Simulation summary

rev-vdW-DF2//r2SCAN+rVV10 gives the etch step (*Si)3SiF + HCl(g) → (*Si)2SiClF + *SiH (HCl breaking the Si-Si back bond) on Si(111) surface with each topmost Si atom bonded to one F atom (1.15 nm² surface cell) (remark: not checked against measurements) an energy change on adsorption of the intact reactant (negative if bound) of -0.10 eV and a reaction energy from separated reactants to product of -0.09 eV.
HSE06-D3(BJ)//r2SCAN+rVV10 with a CCSD(T) cluster correction gives the etch step (*O)2SiF2 + NH3(g) → (*O)SiF2(NH2) + *OH (NH3 breaking the Si-O back bond) on α-quartz SiO2(0001) with 9.7 geminal silanols per nm² (1.44 nm² cell) (remark: not checked against measurements) an energy change on adsorption of the intact reactant (negative if bound) of -0.78 eV and a reaction energy from separated reactants to product of 0.67 eV.
rev-vdW-DF2//r2SCAN+rVV10 predicts that the reaction O-H* + AlBr3 → O-AlBr2* + HBr (first ligand exchange) on hydroxylated α-Al2O3(0001) with 15.3 bridging OH/nm² (1.37 nm² surface cell) (remark: not checked against measurements) has an energy of adsorption before reaction, with negative values for bound states of -2.69 eV, a reaction energy from separated reactants to separated products of -1.44 eV, a reaction energy ΔE, separated reactants → separated products, at the most favorable site found of -1.50 eV, an E(adsorbed products) − E(separated reactants), before desorption of -1.99 eV and an E_des (product) of 0.56 eV.
rev-vdW-DF2//r2SCAN+rVV10 gives the reaction O-H* + SiMe3(NMe2) → O-SiMe3* + HNMe2 (first ligand exchange) on hydroxylated monoclinic HfO2(-111), with 2.3 terminal OH, 2.3 bridging OH and 2.3 H2O per nm² (1.31 nm² cell) (remark: not checked against measurements) an energy change on reactant adsorption (adsorbed minus separated) of -0.70 eV, a reaction energy from separated reactants to separated products of -0.55 eV and a ΔE_rxn (separated reactants → separated products, best site found) of -0.76 eV.
HSE06-D3(BJ)//r2SCAN+rVV10 gives the reaction SiH3CH3(g) → SiH2CH3* + H* (dissociative adsorption) at the two atoms of one dimer (bare Si and bare Si) on clean Si(001)-2×1 with a single Ge atom at the nearest non-bonded equivalent surface site (2.36 nm² surface cell) (remark: not checked against measurements) an energy of adsorption before reaction, with negative values for bound states of -0.77 eV and a reaction energy relative to the separated reactants of -2.40 eV.
rev-vdW-DF2//r2SCAN+rVV10 predicts that the ligand transfer O* + Hhfac → O-H* + hfac*, which hands hfac to a top In atom (originally bonded to 5 O) on adsorbate-free In2O3(111) (bixbyite) (1.78 nm² surface cell) (remark: not checked against measurements) has an energy of adsorption before the reaction step (negative if bound) of -0.76 eV, a reaction energy from the separated reactants to the product of -1.70 eV and a reaction energy (from the separated reactants to the product, in the surface's lowest form found) of -1.76 eV.
r2SCAN+rVV10 predicts that the reaction N-H* + SiMe3(NHSiMe3) → N-SiMe2(NHSiMe3)* + CH4 (first ligand exchange) on (0001)-oriented beta-Si3N4 with surface concentrations of 6.0 NH2/nm2 and 6.0 NH/nm2 (1.50 nm² supercell) (remark: not checked against measurements) has an energy change on reactant adsorption (adsorbed minus separated) of -0.63 eV, a reaction energy from separated reactants to separated products of -1.29 eV, an energy of reaction with all products still adsorbed, relative to the isolated reactants of -1.49 eV and an energy cost of releasing the product molecule from the surface into the gas phase of 0.19 eV.
rev-vdW-DF2//r2SCAN+rVV10 predicts that the reaction SiHCl3(g) → SiCl3* + H* (dissociative adsorption) at two neighbouring atoms of a step's edge (bare Si and bare Si) on stepped (000-1) surface of 4H-SiC (bilayer step height), all other surface sites capped by H (2.62 nm² surface cell) (remark: not checked against measurements; a structure isn't fully relaxed; its electronic state is in doubt) has an energy of adsorption before reaction, with negative values for bound states of -0.43 eV and a reaction energy relative to the separated reactants of -3.09 eV.
rev-vdW-DF2//r2SCAN+rVV10 gives the etch step NF3(g) → 3 F (each on 1 Al) + N (on 1 Al and 1 N) (NF3 breaking its N-F bond) on pristine AlN(10-10) (0.93 nm² surface cell) (remark: not checked against measurements) an energy change on adsorption of the intact reactant (negative if bound) of -0.41 eV and a reaction energy from separated reactants to product of -10.02 eV.
RPBE//r2SCAN+rVV10 predicts that the etch step COF2(g) → COF (on 1 Ge) + F (on 1 Ge) (COF2 breaking its C-F bond) on bare Ge(100), with buckled dimers (p(2×2)) (1.28 nm² cell) (remark: not checked against measurements) has an energy change on adsorption of the intact reactant (negative if bound) of 0.20 eV and a reaction energy from separated reactants to product of -1.38 eV.
HSE06-D3(BJ)//r2SCAN+rVV10 predicts that the etch step NF3(g) → 2 F (each on 1 Zr) + F (on 2 Zr) + N (on 1 O), which forms NO, where the NO is held as a cation (NF3 breaking its N-F bond) on clean monoclinic ZrO2(-111) surface (1.33 nm² surface cell) (remark: not checked against measurements) has an energy of adsorption before the reaction step (negative if bound) of -0.38 eV and a reaction energy from the separated reactants to the product of -5.11 eV.
RPBE//r2SCAN+rVV10 gives the ligand transfer F* + Al(CH3)3 → CH3* + AlF(CH3)2, which hands CH3 to the added Hf atom (originally bonded to 6 F) on HfF4(100) with one added HfF4 unit (1.52 nm² cell) (remark: not checked against measurements) an energy of adsorption before the reaction step (negative if bound) of -0.42 eV, a reaction energy from the separated reactants to the separated products of 0.30 eV, an energy of the adsorbed products relative to the separated reactants, before desorption of -0.97 eV and a reaction energy of the product desorption step of 1.27 eV.
HSE06-D3(BJ)//r2SCAN+rVV10 predicts that the etch step *Ga + *OH + HF(g) → *Ga-F + H2O(g) (HF turning OH into H2O) on OH/H2O-terminated GaN(0001) (3:1 ratio, one ligand on every top Ga) (1.05 nm² surface cell) (remark: not checked against measurements; the polar slab has an unscreened field; the surface is metastable, as it has a lower form) has an energy of adsorption before the reaction step (negative if bound) of -0.85 eV, a reaction energy from the separated reactants to the separated products of -0.25 eV, a ΔE_rxn (separated reactants → separated products, most favourable site found) of -0.32 eV, an energy of the adsorbed products relative to the separated reactants, before desorption of -0.61 eV and a reaction energy of the product desorption step of 0.36 eV.
RPBE//r2SCAN+rVV10 predicts that the reaction BH3(g) + H* → BH2* + H2(g) (exchange with a surface group; the two bonds swap partners) at a surface Si atom on H-terminated Si(001)-(2×1) with one subsurface P atom directly below the reaction site (2.36 nm² surface cell) (remark: not checked against measurements) has an energy of adsorption before reaction, with negative values for bound states of -0.43 eV and a reaction energy from separated reactants to separated products of -0.26 eV.
HSE06-D3(BJ)//r2SCAN+rVV10 gives the ligand transfer F* + Sn(acac)2 → acac* + SnF(acac), which hands acac to a top Zn atom (originally bonded to 4 F and 1 O) on F-terminated wurtzite ZnO(10-10) with 11.9 F/nm² (1.34 nm² surface cell) (remark: not checked against measurements; the surface is metastable, as it has a lower form) an energy of adsorption before the reaction step (negative if bound) of -1.60 eV, an energy of the adsorbed products relative to the separated reactants, before desorption of -2.10 eV and a ΔE_r between separated reactants and separated products, surface in its lowest-lying structure found of -0.85 eV.
HSE06-D3(BJ)//r2SCAN+rVV10 predicts that the ligand transfer F* + AlCl(CH3)2 → CH3* + AlFCl(CH3), which hands CH3 to a top Sn atom (originally bonded to 5 O and 1 F) on fluorinated rutile SnO2(110) slab with 9.3 surface F per nm² (1.29 nm² surface cell) (remark: not checked against measurements; its electronic state is in doubt; sensitive to the slab's thickness) has an energy of adsorption before the reaction step (negative if bound) of -1.24 eV.